r2SCAN meta-GGA gives KGdW2O8 [C2/c] a formation energy of -2.75 eV/atom.